Calculated properties

According to r²SCAN+rVV10, Rb3Sc2Cl9 (R-3c, rhombohedral) has a crystal density of 2.89 g/cm^3, an E_compound − E_competing phases of -15 meV atom⁻¹ and a cohesive energy (E_coh) of 4.10 eV/atom.

According to r²SCAN+rVV10, NaInS2 (R-3m, rhombohedral) has a crystal density of 4.07 g/cm^3, an E_compound − E_competing phases of -82 meV atom⁻¹ and a cohesive energy (E_coh) of 3.60 eV/atom.

At the HSE06 level, AgZn3GaSe5 (P1) shows a calculated E_gap of 2.01 eV.

According to r²SCAN+rVV10, Rh7VSe36Cl24 (P1, triclinic) (remark: the magnetic order is undecided) has a maximum on-site magnetic moment of 1.59 μ_B, a saturation magnetic polarisation J_s of 0.01 T and an energy by which FM order is favored over the best competing order of 0.0 meV per magnetic atom.

At the r2SCAN level, UZrN2 (R-3m, rhombohedral) shows a volume of 13.3 A^3/atom.

According to r2SCAN, Ca3Al2Ge3 (Pnma, orthorhombic) has a volume of 22.8 A^3/atom.

According to r2SCAN, Mg6Al7 (R-3m, rhombohedral) has a crystal density of 2.24 g/cm^3, an E_compound − E_competing phases of 4 meV atom⁻¹, a cohesive energy (E_coh) of 2.73 eV/atom and a density of states at the Fermi level of 0.37 per eV per atom.

According to r2SCAN, the point defect Cl_i in La3PbSn6 (Cmmm, orthorhombic) has a net spin moment change of the simulation cell after inserting one chlorine atom of 0.00 μ_B.

At the r²SCAN+rVV10 level, Ba2Sn3Sb6 (Pnma, orthorhombic) shows a volume of 33.6 A^3/atom.

At the HSE06 level, LaYO2(O2) (Cm, monoclinic) shows a calculated direct band gap of 5.62 eV.

According to r²SCAN+U, Lu7ZrW8O32 (P1, triclinic) has an incompressibility of 176 GPa.

According to r2SCAN, the (0001) face of C14 Laves phase Mg2Cu3Si has a surface energy σ of 1.51 J m-2.

According to r2SCAN, La4NiSi5O18 (Pm) (remark: the magnetic order is undecided) has a magnetization M of 0.14 μB per atom.

According to r2SCAN, the (212) surface of HfTiRu2 (P4/mmm) has a surface energy σ of 2.77 J m-2.

According to r2SCAN, Zr2As3Se (P4mm, tetragonal) has a volume of 19.5 A^3/atom.

According to r²SCAN+rVV10, Mg6Ni16Si7 (Fm-3m, cubic) has a shear modulus of elasticity of 87 GPa and an E-modulus of 223 GPa.

At the r2SCAN level, the (100) face of FeAl6 (Cmcm, orthorhombic) (without spin polarization) shows a vacuum work function of 3.97 eV.

According to r²SCAN+rVV10, the (100) face of perovskite NaMgF3 (Pnma, orthorhombic) has a surface energy σ of 0.93 J m-2.

At the r2SCAN level, D022 Pd3Tl shows a shear modulus of elasticity of 41 GPa and an E-modulus of 114 GPa.

According to r2SCAN, Sc2Co3Be (R-3m, rhombohedral) has a maximum on-site magnetic moment of 1.56 μ_B, a saturation magnetic polarisation J_s of 0.51 T, an absolute DOS spin polarization at E_F of 9 % and an energy by which FM order is favored over the best competing order of 20 meV per magnetic atom.

At the PBEsol level, Sc3SiN2 (P63/mmc) shows a ΔE_f of -1.62 eV/atom.

According to r2SCAN, Pd4Au3Pb (Fmmm, orthorhombic) has a shear modulus of elasticity of 37 GPa and an E-modulus of 103 GPa.

According to r2SCAN, CoPd2Te2 (Ibam, orthorhombic) has an incompressibility of 99 GPa.

According to r2SCAN, Co8Ga (I4/mmm, tetragonal) has a ΔE_f of -0.02 eV/atom.